Simulation summary

* tetragonal intermetallic Li2AgZn in No. 123, pressurized to 6 GPa: DFT (r2SCAN) (remark: doubtful) mean Fermi velocity 9.434 10⁵ m/s
* rhombohedral CsMg2Cd2P3 (cesium magnesium cadmium phosphide) in No. 166: SCAN+rVV10 computed band gap 0.95 eV
* orthorhombic intermetallic ZrNi5 in No. 65: WC density of states within about 0.2 eV of the Fermi level 1.017 states/eV per atom
* rhombohedral GeP in No. 160: DFT (LDA) density of states within about 0.2 eV of the Fermi level 0.094 states/eV per atom
* tetragonal NaAlHfO4 (sodium aluminum hafnium oxide) in No. 82, lattice parameters set to NaAlVO4 values: MACE-MPA-0 (machine-learned potential) lowest optical phonon at the zone centre (negative if imaginary) 134.8 cm⁻¹
* MgRuIn in Pmmm: HISS computed band gap 0.00 eV
* trigonal Ba3SSe2 in No. 164: DFT (PBEsol) elastic Debye temperature 224.9 K
* tetragonal intermetallic Pd2PtCu in No. 123: hybrid DFT (HSE06) energy of formation -0.10 eV per atom
* orthorhombic ordered YIn0.5Al0.5 in No. 38: DFT (r2SCAN) density of states within about 0.2 eV of the Fermi level 0.816 states/eV per atom, Drude plasma energy (mean over directions) 3.147 eV, resistivity times mean free path, ρλ (mean over directions) 17.92 10⁻¹⁶ Ω m²
* orthorhombic Mg2PbS2Se in No. 36: DFT (PBEsol) lowest optical phonon at the zone centre (negative if imaginary) 45.28 cm⁻¹
* tetragonal CsNaO (cesium sodium oxide) in No. 129: DFT (PBEsol) energy of formation -1.14 eV per atom
* hexagonal LiO, (11-20)-plane biaxial strain: +2%, cell clamped out of plane: PET-OMat-S+D3(BJ) (machine-learned potential) energy relative to the unstrained cell 3.899 meV/atom, mean in-plane stress, positive in tension 3.766 GPa
* monoclinic La2AgAuO6 (lanthanum silver gold oxide) in No. 6: DFT (PBEsol) longitudinal speed of sound in a polycrystal 4.824 km/s, transverse speed of sound in a polycrystal 2.542 km/s, elastic Debye temperature 345.0 K
* monoclinic KAgCdSe2 (potassium silver cadmium selenide) in No. 13: PET-MAD-S 1.6+D3(BJ) (machine-learned potential) volume 28.1 Å³ per atom
* Mg4ZnSn in P4/mmm: rMS-RPBEl density of states within about 0.2 eV of the Fermi level 0.343 states/eV per atom
* monoclinic BiLu2SbO8 in No. 5: hybrid DFT (HSE06) computed smallest direct gap 2.650 eV